Calculated properties

When Sc4GeTe3 in Cmmm, orthorhombic is calculated with r2SCAN, the mean on-site interatomic force constant (IFC) for Sc is 87 N/m, the mean on-site interatomic force constant (IFC) for Ge is 138 N/m and the mean on-site interatomic force constant (IFC) for Te is 105 N/m.

When LiHoSe2 in R-3m is calculated with r2SCAN, the mean on-site interatomic force constant (IFC) for Li is 14 N/m, the mean on-site interatomic force constant (IFC) for Ho is 127 N/m and the mean on-site interatomic force constant (IFC) for Se is 93 N/m.

When CsH2AsO4 in Fdd2 is calculated with r2SCAN, the mean on-site interatomic force constant (IFC) for Cs is 32 N/m, the mean on-site interatomic force constant (IFC) for H is 174 N/m, the mean on-site interatomic force constant (IFC) for As is 813 N/m and the mean on-site interatomic force constant (IFC) for O is 312 N/m.

We ran r2SCAN on Ti2Ba5N6 in P-1, triclinic and found that its mean on-site interatomic force constant (IFC) for Ba is 90 N/m, its mean on-site interatomic force constant (IFC) for Ti is 431 N/m and its mean on-site interatomic force constant (IFC) for N is 151 N/m.

When MgAsS3 in C2/m, monoclinic is calculated with r²SCAN+rVV10, the mean on-site interatomic force constant (IFC) for Mg is 78 N/m, the mean on-site interatomic force constant (IFC) for As is 327 N/m and the mean on-site interatomic force constant (IFC) for S is 132 N/m.

When CrGeSbO6 in P42nm is calculated with r²SCAN+U, the mean on-site interatomic force constant (IFC) for Cr is 393 N/m, the mean on-site interatomic force constant (IFC) for Ge is 391 N/m, the mean on-site interatomic force constant (IFC) for Sb is 587 N/m and the mean on-site interatomic force constant (IFC) for O is 276 N/m.

When Sc2Ni2O7 in Fd-3m, cubic is calculated with r²SCAN+U, the mean on-site interatomic force constant (IFC) for Ni is 560 N/m, the mean on-site interatomic force constant (IFC) for Sc is 190 N/m and the mean on-site interatomic force constant (IFC) for O is 255 N/m.

When Hf2ZrNi4Sb4 in I-42m is calculated with r2SCAN, the mean on-site interatomic force constant (IFC) for Hf is 202 N/m, the mean on-site interatomic force constant (IFC) for Zr is 200 N/m, the mean on-site interatomic force constant (IFC) for Ni is 148 N/m and the mean on-site interatomic force constant (IFC) for Sb is 172 N/m.

We ran r²SCAN+rVV10 on CaI2·2H2O in C2/m, monoclinic and found that its mean on-site interatomic force constant (IFC) for Ca is 100 N/m, its mean on-site interatomic force constant (IFC) for O is 564 N/m, its mean on-site interatomic force constant (IFC) for H is 269 N/m and its mean on-site interatomic force constant (IFC) for I is 41 N/m.

When CaCl2·2H2O in Pbcn is calculated with r²SCAN+rVV10, the mean on-site interatomic force constant (IFC) for Ca is 118 N/m, the mean on-site interatomic force constant (IFC) for O is 568 N/m, the mean on-site interatomic force constant (IFC) for H is 269 N/m and the mean on-site interatomic force constant (IFC) for Cl is 54 N/m.

When D019 WCo3 in P63/mmc is calculated with r2SCAN, the mean on-site interatomic force constant (IFC) for W is 227 N/m and the mean on-site interatomic force constant (IFC) for Co is 194 N/m.

We ran r2SCAN on InIrY4 in F-43m, cubic and found that its mean on-site interatomic force constant (IFC) for Y is 89 N/m, its mean on-site interatomic force constant (IFC) for Ir is 103 N/m and its mean on-site interatomic force constant (IFC) for In is 67 N/m.

When Ni2LaB2C in I4/mmm, tetragonal is calculated with r2SCAN, the mean on-site interatomic force constant (IFC) for La is 149 N/m, the mean on-site interatomic force constant (IFC) for Ni is 132 N/m, the mean on-site interatomic force constant (IFC) for B is 219 N/m and the mean on-site interatomic force constant (IFC) for C is 342 N/m.

We ran r²SCAN+U on MnSe2O5 in C2/c and found that its mean on-site interatomic force constant (IFC) for Mn is 125 N/m, its mean on-site interatomic force constant (IFC) for Se is 518 N/m and its mean on-site interatomic force constant (IFC) for O is 217 N/m.

We ran r²SCAN+U on AuFeO4 in I4_1md, tetragonal and found that its mean on-site interatomic force constant (IFC) for Fe is 238 N/m, its mean on-site interatomic force constant (IFC) for Au is 656 N/m and its mean on-site interatomic force constant (IFC) for O is 223 N/m.

We ran r²SCAN+rVV10 on Ag2HgGeTe3S in Cm and found that its mean on-site interatomic force constant (IFC) for Ag is 54 N/m, its mean on-site interatomic force constant (IFC) for Hg is 59 N/m, its mean on-site interatomic force constant (IFC) for Ge is 173 N/m, its mean on-site interatomic force constant (IFC) for Te is 109 N/m and its mean on-site interatomic force constant (IFC) for S is 122 N/m.